Calculated properties

| crystal | case | theory | remark | thermochemical onset at 0 K [eV] |
|---|---|---|---|---|
| the gas-phase ion-pair formation e⁻ + c-C3F6O → C2F3O⁺ (SMILES F[C]1OC1(F)F) (rearranged) + CF3⁻ + e⁻ | parent molecule: hexafluoropropylene oxide | B2GP-PLYP-D3(BJ)//ωB97X-D3(BJ) | not checked against measurements | 10.24 |
| the gas-phase dissociative ionization e⁻ + TiCl(NH2) → TiCl⁺ + NH2 + 2 e⁻ | - | B2GP-PLYP-D3(BJ)//ωB97X-D3(BJ) | not checked against measurements | 11.01 |
| gas-phase dissociative ionization e⁻ + Nb(O)Me → NbO + CH3⁺ + 2 e⁻ | - | B2GP-PLYP-D3(BJ)//ωB97X-D3(BJ) | not checked against measurements | 12.34 |
| gas-phase dissociative electron attachment e⁻ + GaMe(NMe2) → GaMe + NMe2⁻ | - | ωB97M-V//ωB97X-D3(BJ) | not checked against measurements | 0.99 |